Simulation summary

an interstitial H2 molecule in amorphous In-Ga oxide (In:Ga = 1:1), Fermi level at the conduction band minimum, against H2 gas by HISS (remark: a learned potential made the glass; not checked against measurements) => std. dev. of E_form among sites neighboring voids where H2 does not dissociate (charge 0) 0.19 eV
interstitial H2 in low-density a-InGaZnO4 (4.75 g/cm³), Fermi level at the conduction band minimum, against H2 gas by HSE06 (relaxed in HSE06) (remark: a learned potential made the glass; not checked against measurements) => std. dev. of E_form among sites neighboring voids where H2 does not dissociate (charge 0) 0.03 eV
one added water molecule (whole or as two hydroxyls) in amorphous In-Zn oxide (In:Zn = 1:1), Fermi level at the conduction band minimum, against water vapour by r²SCAN (remark: a learned potential made the glass; not checked against measurements, and a related check on crystals missed; without dispersion) => standard deviation over sites beside voids of the formation energy (charge 0, as two hydroxyls) 0.32 eV, standard deviation over sites beside voids of the formation energy (charge 0, as a whole molecule) 0.30 eV
absorbed moisture (a single H2O, molecular or as two -OH groups) in amorphous indium-gallium-zinc oxide with a metal atom ratio of 2:1:1, Fermi level at the conduction band minimum, against water vapour by HSE06 (remark: a learned potential made the glass; not checked against measurements, and a related check on crystals missed; without dispersion) => standard deviation over sites beside voids of the formation energy (charge 0, as two hydroxyls) 0.28 eV, standard deviation over sites beside voids of the formation energy (charge 0, as a whole molecule) 0.44 eV
interstitial molecular H2 in amorphous indium zinc oxide (In:Zn = 1:3), Fermi level at the conduction band minimum, against H2 gas by HSE06 (relaxed in HSE06) (remark: a learned potential made the glass; not checked against measurements) => std. dev. of E_form among sites neighboring voids where H2 does not dissociate (charge 0) 0.24 eV
an interstitial O2 molecule in amorphous Ga-Zn oxide (Ga:Zn = 1:5), Fermi level at the conduction band minimum, against O2 gas by HSE06 (relaxed in HSE06) (remark: a learned potential made the glass; not checked against measurements, and a related check on crystals missed; without dispersion) => site-to-site standard deviation of the formation energy E_f in the 0 charge state (sites beside voids) 0.31 eV, site-to-site standard deviation of the formation energy E_f in the -1 charge state (sites beside voids) 0.39 eV, site-to-site standard deviation of the formation energy E_f in the -2 charge state (sites beside voids) 0.36 eV
absorbed moisture (a single H2O, molecular or as two -OH groups) in amorphous indium-gallium-zinc oxide with a metal atom ratio of 2:1:2, Fermi level at the conduction band minimum, against water vapour by HSE06 (remark: a learned potential made the glass; not checked against measurements, and a related check on crystals missed; without dispersion) => standard deviation over sites beside voids of the formation energy (charge 0, as two hydroxyls) 0.36 eV, standard deviation over sites beside voids of the formation energy (charge 0, as a whole molecule) 0.25 eV
interstitial O2 molecule in amorphous In-Ga-Zn oxide (In:Ga:Zn = 2:3:1), Fermi level at the conduction band minimum, against O2 gas by HISS (remark: a learned potential made the glass; not checked against measurements, and a related check on crystals missed; without dispersion) => site-to-site standard deviation of the formation energy E_f in the 0 charge state (sites beside voids) 0.41 eV, site-to-site standard deviation of the formation energy E_f in the -1 charge state (sites beside voids) 0.42 eV, site-to-site standard deviation of the formation energy E_f in the -2 charge state (sites beside voids) 0.32 eV
interstitial H2 molecule in amorphous In-Ga-Zn oxide (In:Ga:Zn = 3:2:1), Fermi level at the conduction band minimum, against H2 gas by DD-PBE0 (remark: a learned potential made the glass; not checked against measurements) => std. dev. of E_form among sites neighboring voids where H2 does not dissociate (charge 0) 0.12 eV
one added water molecule (whole or as two hydroxyls) in amorphous In-Zn oxide (In:Zn = 1:5), Fermi level at the conduction band minimum, against water vapour by r²SCAN (remark: a learned potential made the glass; not checked against measurements, and a related check on crystals missed; without dispersion) => standard deviation over sites beside voids of the formation energy (charge 0, as two hydroxyls) 0.54 eV, standard deviation over sites beside voids of the formation energy (charge 0, as a whole molecule) 0.59 eV
an interstitial H2 molecule in amorphous In-Ga-Zn oxide (In:Ga:Zn = 10:1:1), Fermi level at the conduction band minimum, against H2 gas by HSE06 (remark: a learned potential made the glass; not checked against measurements) => std. dev. of E_form among sites neighboring voids where H2 does not dissociate (charge 0) 0.16 eV
interstitial O2 molecule in amorphous In-Ga-Zn oxide (In:Ga:Zn = 4:2:3), Fermi level at the conduction band minimum, against O2 gas by HSE06 (relaxed in HSE06) (remark: a learned potential made the glass; not checked against measurements, and a related check on crystals missed; without dispersion) => site-to-site standard deviation of the formation energy E_f in the -1 charge state (sites beside voids) 0.49 eV, site-to-site standard deviation of the formation energy E_f in the -2 charge state (sites beside voids) 0.73 eV, site-to-site standard deviation of the formation energy E_f in the 0 charge state (sites beside voids) 0.38 eV
interstitial molecular O2 in amorphous indium gallium oxide (In:Ga = 1:2), Fermi level at the conduction band minimum, against O2 gas by r²SCAN (remark: a learned potential made the glass; not checked against measurements, and a related check on crystals missed; without dispersion) => site-to-site standard deviation of the formation energy E_f in the 0 charge state (sites beside voids) 0.30 eV, site-to-site standard deviation of the formation energy E_f in the -1 charge state (sites beside voids) 0.22 eV, site-to-site standard deviation of the formation energy E_f in the -2 charge state (sites beside voids) 0.29 eV
absorbed moisture (a single H2O, molecular or as two -OH groups) in amorphous indium-gallium-zinc oxide with a metal atom ratio of 5:1:6, Fermi level at the conduction band minimum, against water vapour by HSE06 (relaxed in HSE06) (remark: a learned potential made the glass; not checked against measurements, and a related check on crystals missed; without dispersion) => standard deviation over sites beside voids of the formation energy (charge 0, as two hydroxyls) 0.34 eV, standard deviation over sites beside voids of the formation energy (charge 0, as a whole molecule) 0.36 eV
an interstitial O2 molecule in amorphous In-Ga oxide (In:Ga = 2:1), Fermi level at the conduction band minimum, against O2 gas by HISS (remark: a learned potential made the glass; not checked against measurements, and a related check on crystals missed; without dispersion) => site-to-site standard deviation of the formation energy E_f in the 0 charge state (sites beside voids) 0.67 eV, site-to-site standard deviation of the formation energy E_f in the -1 charge state (sites beside voids) 0.50 eV, site-to-site standard deviation of the formation energy E_f in the -2 charge state (sites beside voids) 0.72 eV
interstitial molecular O2 in amorphous In2O3, Fermi level at the conduction band minimum, against O2 gas by HSE06 (relaxed in HSE06) (remark: a learned potential made the glass; not checked against measurements, and a related check on crystals missed; without dispersion) => site-to-site standard deviation of the formation energy E_f in the 0 charge state (sites beside voids) 0.21 eV, site-to-site standard deviation of the formation energy E_f in the -1 charge state (sites beside voids) 0.42 eV, site-to-site standard deviation of the formation energy E_f in the -2 charge state (sites beside voids) 0.45 eV